{"formula": "gas-phase dissociative ionization e⁻ + Ag(Me-amd) → Ag⁺ + Me-amd + 2 e⁻", "case": "Me-amd: N,N'-dimethylacetamidinato", "xc": "PBE0-D3(BJ)//ωB97X-D3(BJ)", "remark": "not checked against measurements", "thermochemical threshold at 0 K [eV]": 9.38}
{"formula": "gas-phase dissociative ionization e⁻ + InCl(NMe2) → In(NMe2)⁺ + Cl + 2 e⁻", "xc": "ωB97M-V//ωB97X-D3(BJ)", "remark": "not checked against measurements", "thermochemical threshold at 0 K [eV]": 9.32}
{"formula": "the gas-phase ion-pair formation e⁻ + Zr(OMe)4(CO) → Zr(OMe)4⁻ + CO⁺ + e⁻", "xc": "ωB97M-V//ωB97X-D3(BJ)", "remark": "not checked against measurements", "thermochemical threshold at 0 K [eV]": 14.84}
{"formula": "the gas-phase dissociative ionization e⁻ + SiMe2(OSiMe3) → SiMe2⁺ + OSiMe3 + 2 e⁻", "xc": "PBE0-D3(BJ)//ωB97X-D3(BJ)", "remark": "not checked against measurements", "thermochemical threshold at 0 K [eV]": 12.15}
{"formula": "gas-phase EI fragmentation pathway AsO2F + e⁻ → AsOF + O⁺ + 2e⁻", "xc": "r2SCAN-D4//ωB97X-D3(BJ)", "remark": "not checked against measurements", "thermochemical threshold at 0 K [eV]": 16.49}
{"formula": "the gas-phase dissociative ionization e⁻ + GeH2FCl → GeH2Cl⁺ + F + 2 e⁻", "xc": "B2GP-PLYP-D3(BJ)//ωB97X-D3(BJ)", "remark": "not checked against measurements", "thermochemical threshold at 0 K [eV]": 13.32}
{"formula": "gas-phase dissociative electron attachment e⁻ + MoCpCl2 → MoCpCl⁻ + Cl", "xc": "PBE0-D3(BJ)//ωB97X-D3(BJ)", "remark": "not checked against measurements", "thermochemical threshold at 0 K [eV]": 3.17}
{"formula": "gas-phase dissociative ionization e⁻ + MoO2MeCl → MoO2Cl⁺ + CH3 + 2 e⁻", "xc": "CCSD(T)//ωB97X-D3(BJ)", "remark": "not checked against measurements; some of this molecule's thresholds have a large triples correction", "thermochemical threshold at 0 K [eV]": 12.26}